First-principles data

compound, symmetry, functional, result
Zn2Ti4CN, #164, r2SCAN meta-GGA, Vzz(Zn) -10.4 ×10²¹ V/m²; Zn quadrupolar asymmetry parameter ηQ 0.00; unsigned quadrupole coupling constant (QCC) of Zn 30.6 MHz; highest Zn NQR frequency 9.17 MHz; Vzz(C) 0.22 ×10²¹ V/m²; C quadrupolar asymmetry parameter ηQ 0.00
MgPd2Te, P4/mmm, HSE06 hybrid DFT, theoretical band gap 0.00 eV